Calculated properties

crystal; case; theory; remark; result
the gas-phase dissociative electron attachment e⁻ + CF3CH=CF2 → CF3CHCF + F⁻; parent molecule: 1,1,3,3,3-pentafluoropropene; ωB97M-V//ωB97X-D3(BJ); not checked against measurements; thermochemical threshold at 0 K 2.21 eV
gallium arsenide GaAs; gallium on the arsenic site (Ga(As)), charge +1, spin 3/2, about Td symmetry, nucleus: As with 4 Ga at 2.45 Å, 8.03 Å from the atom with the most spin, mean of 12 alike; DFT-HSE06; "the ground state is unsure; the isotropic part lacks core polarization; in a test radical the isotropic part was over 25% off the all-electron value"; "principal HFCC A(⁷⁵As), smallest in magnitude 2.85 MHz; ⁷⁵As principal hyperfine coupling constant of intermediate magnitude 2.90 MHz; ⁷⁵As A-tensor principal value A3 (ordered by increasing magnitude) 9.02 MHz"
clean Ge(001)-2×1, strained by +1.5% in its plane; reaction SiH3CH3(g) → SiH2CH3* + H* (dissociative adsorption) at the two atoms of one dimer (bare Ge and bare Ge), 2.64 nm² cell; r²SCAN+rVV10; not checked against measurements; "adsorption energy before reaction (negative if bound) -0.52 eV; reaction energy ΔE, separated reactants → product -1.62 eV"
clean monoclinic HfO2(001) surface; "surface Hf atom (bonded to 5 O, and to S of the adsorbate; 0.8 Å below the adsorbate-free surface's top heavy atom) beside reacted EtSH (split into C2H5S (on Hf) and H (on O)), adsorption density 0.95 nm⁻²"; PBEsol ΔSCF on r²SCAN+rVV10 geometries; "its lab check passed, but had no case like this; the surface is metastable, as it has a lower form; other products may be lower; less sure for a transition metal in a compound"; Hf 4f7/2 core-level shift with respect to the substrate line -0.16 eV